Simulation summary

Task: estimate the r2SCAN result for a Ga atom (bonded to 4 O; 3.40 Å from the defect) at an O vacancy (charge +2; the missing O was bonded to 1 In, 1 Ga and 1 Zn; nearest metals Ga at 2.2 Å, In at 2.3 Å, Zn at 2.3 Å, Zn at 2.7 Å and Zn at 3.2 Å) in a-InGaZnO₄ obtained at a quenching rate of 3 K ps⁻¹ (remark: such values missed their lab check; a learned potential made the glass; the sign means little, as η is near 1).
Answer: ⁷¹Ga quadrupole coupling C_Q (eQV_zz/h) -19.3 MHz and electric-field-gradient (EFG) asymmetry η 0.96